Computed values

Compound; Space group; Functional; Result
Gd3Si5 on CdS(0001); -; r2SCAN meta-GGA; interface energy -1.25 J/m²
R-3m NaInS2(10-11)/P63/mmc molybdenum diselenide (0001) junction; -; r2SCAN+rVV10 with HSE06 band edges; "valence offset (film less substrate) -0.725 eV; conduction offset (film less substrate) 0.678 eV"
Amm2 barium titanate (010)/F-43m indium phosphide (110) junction; -; r2SCAN+rVV10 with HSE06 band edges; "valence offset (film less substrate) -3.12 eV; conduction offset (film less substrate) -0.989 eV"
TlIn2GaTe4; I222; HSE06 with spin-orbit coupling where it matters, at 300 K; density-of-states mass of the holes in HSE06 0.59 mₑ